Simulation summary

According to ωB97X-D3(BJ), the transition state for gas-phase oxidative addition of CH$_3$OH to CuI to give CuH(CH$_3$O)I (via the spin-triplet route) has an absolute frequency of the imaginary mode of 1406 cm^-1, a q$_{Hirshfeld}$ (first reactant fragment) of 0.14 e and an excess of spin-up over spin-down electrons on the first reactant's atoms of 1.18.
At the HSE06-D3(BJ)//r²SCAN+rVV10 level, the reaction Cl* → Cl(g) (desorption of a radical) at a surface Ga atom on GaP (110) surface, otherwise clean (adjacent to a bare phosphorus site, in-plane cell area 1.25 nm²) (remark: not checked against measurements) shows a desorption energy of 2.51 eV.
According to LAK on r²SCAN geometries, rutile GeO$_2$ (P42/mnm) with F/(F+O) = 3.12% (2.2×10²¹ cm⁻³) (neutral dopants in a periodic supercell, undoped r2SCAN lattice parameters, without SOC) (remark: not checked against measurements) has a Fermi level relative to the conduction band minimum in the rigid-band model of the undoped host with the same number of electrons of 1.546 eV and an electronic density of states at E$_F$ from the undoped band structure, rigidly filled with the same number of conduction electrons of 3e+21 per eV per cm³.
According to HSE06 on r²SCAN geometries, an O atom (bonded to 2 In and 2 Ga; to 1 In and 2 Ga without the defect; 3.33 Å from the defect) at an O vacancy holding two H (charge +2; as one H on metal and a hydroxyl; the missing O was bonded to 2 In and 1 Ga; nearest metals Ga at 1.9 Å, In at 2.3 Å, In at 2.4 Å, In at 3.4 Å and Ga at 3.5 Å) in amorphous In-Ga mixed oxide with a molar In-to-Ga ratio of 1:2 (remark: such values missed their lab check; a learned potential made the glass; includes a lasting rearrangement of the glass) has a ¹⁷O QCC (C_Q) of 4.39 MHz.
According to rev-vdW-DF2, the band of the Hf-Cl stretch of Cl bonded to Hf (mixed with the antisymmetric Zn-O stretch of O bonded to Hf and three Zn; one mode per cell) at the reacting site after the step HfCl4 → HfCl3* + Cl* on bare wurtzite ZnO(10-10) (1.3 nm² cell) (remark: the product may have lower forms) has an average interatomic distance in the bonds that stretch of 2.330 angstrom.
According to HSE06 ΔSCF on r²SCAN+rVV10 geometries, a surface C atom (bonded to 3 C, and to C of the adsorbate; 0.2 Å above the adsorbate-free surface's top heavy atom) beside reacted SiMe3(NMe2) (split into C4H12NSi (on C) and CH3 (on C)) on bare diamond(100), with symmetric dimers (2×1) (coverage 0.99 per nm²) (remark: its lab check passed, but had no case like this; other products may be lower) has a binding energy E$_b$ of the carbon 1s level with respect to the vacuum level of the surface without adsorbates (calibrated to one measured line) of 290.78 eV and an E$_B$(C 1s) − E$_B$(substrate C 1s) of -0.22 eV.
At the ωB97M(2) with measured sublimation enthalpies level, the reaction Ru(hfac)2(CO)2(g) + 6 NH3(g) → Ru(s) + 6 HCN(g) + 6 CO(g) + H2(g) + 12 HF(g) (hfac: hexafluoroacetylacetonate) (remark: the same calculation in ωB97M-V missed its lab check) shows a 298 K reaction enthalpy of 7.86 eV.
According to optB88-vdW on rev-vdW-DF2 geometries, an ordered monolayer of the amine C4H11N (R-NH2 → RNH2*, R = butyl) on bare (100)-oriented ZrN surface (grafting density 3.82 molecules/nm², 2 per simulation cell) (remark: not checked against measurements) has a monolayer formation energy per molecule from the uncoated substrate and the vapor (negative values favorable) of -1.39 eV.